Simulation summary

r2SCAN+SOC gives intermetallic Ba₂Zn₆In (P3̄m1) a density of states within about 0.4 eV of the Fermi level of 0.490 states/eV per atom.
PBEsol gives RbK₄CuSb₂ (rubidium potassium copper antimonide) (R3̄m) a computed widest gap near the Fermi level of 0.838 eV and a computed gap between filled and empty levels of 0.838 eV.
DD-r2SCANH gives Rb_{Cs} in Cs₂HgF₄ (cesium mercury fluoride) (I4/mmm) (Rb doping level: 10%) a computed widest gap near the Fermi level of 6.038 eV and a computed gap between filled and empty levels of 6.038 eV.
SOGGA predicts that neutral V_{Co} in intermetallic Hf₃Co (Cmcm) (24-site supercell, μ_Co at the Co-rich limit) (remark: doubtful: it includes the strain energy of another functional's geometry) has a formation energy of 1.82 eV.
SevenNet-0+D3(BJ) (machine-learned potential) gives K₂SrZn₂S₄ (potassium strontium zinc sulfide) (C2/m) a formation energy of -1.35 eV/atom.
SOGGA gives Nb substituting for Ge in Cu2GeTe3 (Cm) (1 in 5) (remark: doubtful: it includes the strain energy of another functional's geometry) a substitution energy of 0.64 eV.
CHGNet 0.3.0+D3(BJ) (machine-learned potential) gives the (101̄0) face of SrSiV₂O₈ (P3̄) (film 9.2 angstroms in thickness) a surface energy of 0.68 J/m2.
PBEsol predicts that the (11-20) surface of SrZnSi (P63/mmc) (8.5 Å film) has a computed smallest direct gap of 0.432 eV.
HSE06 predicts that Sc₄AlInSi₄ (scandium aluminum indium silicide) (P4/m) has a computed band gap of 0.00 eV.
PBEsol predicts that a (010)-oriented slab of Y₂GeAs (thickness t ≈ 11 Å (ordered-cell indices), Sc substitution at the outermost Y sites) has a work function of 4.46 eV.
PBEsol predicts that neutral V_{Ca} (5-fold site) in Ca₅Ge₃ (calcium germanide) (I4/mcm) (32-site supercell, μ_Ge at the Ge-rich limit) has a formation energy of 1.35 eV.
PET-OMat-S (machine-learned potential) gives neutral Br_{S} in Cs₂NbSBr₅ (I4mm) (36-atom supercell, referenced to the pure elements) a formation energy of -0.55 eV.
TPSS gives the (001) face of K₂TiBr₄I₂ (C2/m) (film 12.5 angstroms in thickness) an ionization potential of 6.07 eV.
mTASK predicts that the (100) face of Zr₂Si (zirconium silicide) (I4/mmm) (film 9.7 angstroms in thickness) has a work function of 2.87 eV.
HSEsol gives Bi₂Sb₄SeTe₈ (Cm) an electron effective mass of 0.13 m_e.
MACE-MPA-0 (machine-learned potential) predicts that intermetallic ZnAuAg₃ (Cm) (remark: doubtful: the cell and its end members may not have kept one structure) has an energy of mixing from Au2Ag3 and Zn2Ag3 in the C2/m structure of -23.99 meV/atom.
r2SCAN+rVV10 gives Co_{Mg} in β-NaFeO2-type MgSiN₂ (substituted fraction x = 1/8) a computed widest gap near the Fermi level of 2.045 eV and a computed gap between filled and empty levels of 2.045 eV. Measurements on undoped MgSiN2 (Pna21) find a band gap of 5.6 eV (X-ray emission and absorption).
r²SCAN predicts that CoMnS₃ (cobalt manganese sulfide) (P2₁/m) has a density of states within about 0.2 eV of the Fermi level of 0.349 states/eV per atom, a spin polarisation near the Fermi level of 99.89 % and a largest spin moment on one atom of 3.713 μB.
r²SCAN gives the (101) surface of AgCu3 (P4/nmm) (8.0 Å film) a mean distance to the nearest neighbour of 2.486 Å, a distance between the film's outermost nuclei of 7.457 Å and a shortest distance between two atoms of 2.396 Å.
DD-r2SCANH gives neutral V_{Al} (site 4 of 4) in Al₃P₂As (P4̄m2) (48 atoms per supercell) (remark: doubtful) a net spin moment of the cell of 0.500 μB and a largest spin moment on one atom of 0.054 μB.
PBEsol predicts that Be substituting for Pd in PdSe2 (Pa-3) (1 in 8) has a substitution energy of 0.31 eV.
vdW-DF-cx gives P_{B} in Co₂B (cobalt boride) (I4/mcm) (substituted fraction x = 1/8) a density of states within about 0.4 eV of the Fermi level of 1.092 states/eV per atom, a spin polarisation near the Fermi level of -46.49 %, a net spin moment of the cell of 13.56 μB and a largest spin moment on one atom of 0.943 μB.
PBEsol+D3(BJ) predicts that the (112̄0) face of Al₂PAs (P6̄m2) (film 5.5 angstroms in thickness) (remark: doubtful: it includes the strain energy of another functional's geometry) has a surface energy of 1.01 J/m2.
r²SCAN gives neutral Sc_{Li} in LiScTi₂O₆ (lithium scandium titanium oxide) (R3) (40 atoms per supercell) a net spin moment of the cell of 2 μB and a largest spin moment on one atom of 0.271 μB.